Simulation summary

Calculations on gaseous Cu(hfac)2(py) (hfac: hexafluoroacetylacetonato, py: pyridine) with PBE0-D3(BJ) yield a shortest Cu-O distance, centre to ligand of 1.937 Å, a maximum centre–ligand Cu–O bond distance of 2.178 Å, an interatomic distance between the central copper atom and the nitrogen atom of the ligand of 2.011 Å, a central Cu atomic charge from intrinsic atomic orbitals of 1.31 e and a Q_Bader of the central Cu of 1.28 e.
Calculations on an In atom (neighbours O at 2.11, 2.18, 2.24, 2.25 and 2.29 Å; H at 1.87 Å; nearest metal In at 3.07 Å; 1.87 Å from the defect) at an O vacancy holding two H (charge +2; as one H on metal and a hydroxyl; the missing O was bonded to 3 In; nearest metals In at 2.0 Å, In at 2.3 Å, In at 2.6 Å, In at 2.9 Å and In at 3.3 Å) in amorphous In-Ga-Zn oxide (In:Ga:Zn = 5:1:6) with HSE06 on r2SCAN geometries (remark: such values missed their lab check, which had only other elements; a learned potential made the glass) yield an indium-115 quadrupolar coupling C_Q of 190 MHz and an electric-field-gradient (EFG) asymmetry η of 0.43.
Calculations on the reaction Ru(Cp)* + O* → Ru* + cyclo[CH(O)CHCHCHCH]* on Ru(10-15) with r2SCAN+rVV10//rev-vdW-DF2 (remark: the same calculation in rev-vdW-DF2 missed its lab check; the saddle is only one stage's, and another may be higher; the barrier may be far too high, as the path may not begin at the reactant's lowest pose; DFT didn't follow the whole path) yield an activation energy relative to the separately adsorbed reactants of 2.53 eV.
Calculations on one In atom on free-standing graphene with a single C vacancy whose 3 rim atoms are replaced by N (where it lands) with r2SCAN+rVV10 yield a QTAIM charge of In of 0.71 e, an atomic moment of indium by Hirshfeld analysis of 0.00 μ_B, a net magnetic moment (spin) of 0 μ_B and a shortest In–N interatomic distance of 2.34 Å.
With optB88-vdW//rev-vdW-DF2, we obtain for the reaction Zr(CH3NCH2)* → Zr* + CH3NCH2* on Si-terminated ZrSi2(021) (axes c < a < b) (remark: the same calculation in rev-vdW-DF2 missed its lab check) an E_a from the adsorbed reactant of 1.14 eV.
With RPBE//rev-vdW-DF2, we obtain for MoH2(a) → MoH(a) + H(a) on the Mo(110) facet an E_a from the adsorbed reactant of 0.27 eV.
With transition-state theory on r2SCAN+rVV10, we obtain for the reaction O-H* + HfCl4 → O-HfCl3* + HCl at a full inhibitor layer of 3-hexyne (bound by hexyne + H* → C6H11*; 2.5 per nm²), less one molecule per cell, on amorphous HfO2 with 6.7 OH per nm² (1.19 nm² cell, gas at 10 Pa) (remark: not checked against measurements; one patch of a glass that a learned potential made; with estimated vibrations) a log10 of the rate coefficient for desorption of the gaseous product in s⁻¹ at 250 °C of 10.2 and a log10 of the reactive uptake coefficient at 250 °C of 0.0.
Calculations on an O atom (bonded to 2 In and 2 Ga; 3.25 Å from the defect) at an O vacancy holding two H (charge 0; as two H on metals; the missing O was bonded to 1 In and 3 Ga; nearest metals Ga at 2.1 Å, Ga at 2.1 Å, In at 2.3 Å, Ga at 2.8 Å and In at 3.5 Å) in amorphous In-Ga-O with In:Ga = 1:5 with LAK on r2SCAN geometries (remark: such values missed their lab check; a learned potential made the glass) yield a ¹⁷O quadrupole coupling constant (C_Q) of 3.06 MHz.
With HSE06 on r2SCAN+rVV10 geometries, we obtain for Ba-doped tetragonal (P42/nmc) HfO2 with Ba on 3.12% of cation sites and compensating vacancies on 1.56% of O sites (polar-phase (111) in-plane lattice, ε_∥ = -3%, this phase in its lowest-energy epitaxial orientation, single quasirandom Hf31BaO63 supercell) (remark: not checked against measurements; the tetragonal cell is distorted, and is tetragonal only on average) a theoretical band gap E_g (counting any defect levels) of 5.82 eV.
Calculations on one Ir adatom on free-standing monolayer h-BN with a four-atom hole (one N and its three neighbours) whose 6 rim atoms are replaced by O with HSE06+rVV10 on r2SCAN+rVV10 geometries (remark: the same calculation in r2SCAN+rVV10 missed its lab check) yield an adsorption energy at the most stable site, relative to the isolated atom (positive = bound) of 0.56 eV, a saddle-point energy for permeation relative to the free atom of 0.33 eV, a lowest-energy-site energy with respect to an adatom on the pristine monolayer of 0.34 eV and an energy difference between the penetration transition state and an adatom on the pristine sheet, positive if the transition state is higher of 1.23 eV.
Calculations on off-center S on Ta's site in Ta [Im-3m] with PBEsol (remark: not checked against measurements) yield a formation energy relative to the most stable S site of 0.42 eV.
With r2SCAN-D4//ωB97X-D3(BJ), we obtain for dissociative attachment (e + ZnS → Zn + S⁻, gas phase) (remark: not checked against measurements) a thermochemical threshold at 0 K of -0.59 eV.